Mg3Co2H12 in P-4m2 | r²SCAN | calculated lowest direct bandgap: 2.77 eV
Ni6CoMn8O23F in P1 | HSE | calculated lowest direct bandgap: 2.29 eV | density ρ: 5.68 g/cm^3 | formation energy with respect to competing phases: 41 meV per atom
GaAlBN3 in P21 | r²SCAN | calculated lowest direct bandgap: 2.76 eV
YRhSe3 in Pnma, non-spin-polarized | r2SCAN+rVV10 | calculated lowest direct bandgap: 0.64 eV
MgAl2TeSe3 in Pnma | HSE | calculated lowest direct bandgap: 2.28 eV
CoGaGeO5 in P2/m | r2SCAN+U | calculated lowest direct bandgap: 2.35 eV
Cs4Mg3F10 in Cmce | HSE | calculated lowest direct bandgap: 8.57 eV
Ga(HF2)F2 in P21/c | r2SCAN+rVV10 | calculated lowest direct bandgap: 6.89 eV
Ga2MoO6 in P-1 | r2SCAN+U | calculated lowest direct bandgap: 3.19 eV
Bi2CuCoO6 in P1 | HSE06+D3 | calculated lowest direct bandgap: 2.15 eV | density ρ: 8.59 g/cm^3
SnOS in P-1 | r2SCAN+rVV10 | calculated lowest direct bandgap: 1.57 eV
LiZnSb in F-43m | r2SCAN+rVV10 | calculated lowest direct bandgap: 1.32 eV
NaOsSiO5 in C2/c | HSE | calculated lowest direct bandgap: 2.44 eV | density ρ: 5.76 g/cm^3 | formation energy with respect to competing phases: -18 meV per atom
SnS6 in P-1 | HSE | calculated lowest direct bandgap: 1.65 eV
Mn2O(PO4) in C2/c | HSE | calculated lowest direct bandgap: 2.85 eV | density ρ: 3.99 g/cm^3 | formation energy with respect to competing phases: 23 meV per atom
LaMg3N3 in P-31m | r²SCAN | calculated lowest direct bandgap: 2.14 eV
Sr5Bi6NiO12Br6 in Amm2 | HSE | calculated lowest direct bandgap: 3.27 eV
arsenopyrite-type FeAsTe | HSE | calculated lowest direct bandgap: 1.62 eV
Bi2CoSnO6 in P-1 | r2SCAN+U+rVV10 | calculated lowest direct bandgap: 2.29 eV
Ba3MgMn6Cu2As6Te2 in P3m1 | HSE | calculated lowest direct bandgap: 1.40 eV | calculated Eg^SOC: 0.54 eV
BaSnNbN3 in P21/c | r2SCAN+rVV10 | calculated lowest direct bandgap: 0.73 eV
CuBeTiPN4 in I-4 | HSE | calculated lowest direct bandgap: 2.83 eV
Na3MoN3 in Cmc21 | HSE | calculated lowest direct bandgap: 2.64 eV
Cu3(BO3)2 in P-62m | r2SCAN+U | calculated lowest direct bandgap: 2.08 eV [experiment: Cu3(BO3)2 (P-1): band gap 2.16 eV]